First-principles data

Crystal	Symmetry	Theory	Remark	Result
Hg6SeS5	P1	r2SCAN+D3(BJ)	-	maximum zone-centre phonon frequency ω_max of the modelled cell 348.4 1/cm; excess enthalpy over a mechanical mixture of P3221 HgSe and P3221 HgS 2.964 meV per atom
tetragonal Ag2AlCu	#123	EAM (force field)	doubtful: it relaxed to a cell whose proportions differ from the given one's by over 8%	maximum zone-centre phonon frequency ω_max of the modelled cell 290.1 1/cm
Rb3Sc2AlSb3H3	R3	DFT (r2SCAN)	-	maximum zone-centre phonon frequency ω_max of the modelled cell 1610 1/cm; excess enthalpy over a mechanical mixture of P3m1 RbScSbH and P3m1 RbAlSbH 16.80 meV per atom
tetragonal BeS2Zn	#115	DFT-PBEsol	-	maximum zone-centre phonon frequency ω_max of the modelled cell 565.7 1/cm; excess enthalpy over a mechanical mixture of F-43m ZnS and F-43m BeS 29.45 meV per atom
orthorhombic Ba4O8SnZr	#65	DFT (r2SCAN)	-	maximum zone-centre phonon frequency ω_max of the modelled cell 751.2 1/cm
monoclinic P2SiZn	#8	DFT (r2SCAN)	-	maximum zone-centre phonon frequency ω_max of the modelled cell 516.5 1/cm
monoclinic H4Li4OS3	#6	MACE-MPA-0 (machine-learned potential)	-	maximum zone-centre phonon frequency ω_max of the modelled cell 3666 1/cm
Y2CO	R-3m	DFT-PBEsol	-	maximum zone-centre phonon frequency ω_max of the modelled cell 562.5 1/cm
hexagonal BaLiP	#194	MACE-MPA-0 (machine-learned potential)	-	maximum zone-centre phonon frequency ω_max of the modelled cell 304.8 1/cm
orthorhombic Hf2NbSi2Ta	#71	PET-OMat-S (machine-learned potential)	-	maximum zone-centre phonon frequency ω_max of the modelled cell 361.2 1/cm
orthorhombic BO2SY	#36	hybrid DFT (HSE06)	-	maximum zone-centre phonon frequency ω_max of the modelled cell 1524 1/cm
triclinic AlGaMgS2SeTe	#1	hybrid DFT (HSE06)	-	maximum zone-centre phonon frequency ω_max of the modelled cell 435.4 1/cm; excess enthalpy over a mechanical mixture of P1 MgGaAlSe3Te and P1 MgGaAlS3Te 2.244 meV per atom
B2 RuTi	-	DFT (r2SCAN)	-	maximum zone-centre phonon frequency ω_max of the modelled cell 295.8 1/cm; ν_VRH 0.279; isotropic aggregate VP 6.750 km s⁻¹; polycrystalline transverse sound velocity 3.740 km s⁻¹; Debye temperature from elastic wave velocities 508.8 K
monoclinic CaPb4S2Se3	#8	DFT (r2SCAN)	-	maximum zone-centre phonon frequency ω_max of the modelled cell 205.0 1/cm; excess enthalpy over a mechanical mixture of I4/m CaPb4S5 and I4/m CaPb4Se5 7.012 meV per atom
CsMgAuSe2	Cmme	DFT-PBEsol	-	maximum zone-centre phonon frequency ω_max of the modelled cell 327.1 1/cm
triclinic AlIn2Sr2Zn	#1	PET-OMat-S (machine-learned potential)	-	maximum zone-centre phonon frequency ω_max of the modelled cell 223.7 1/cm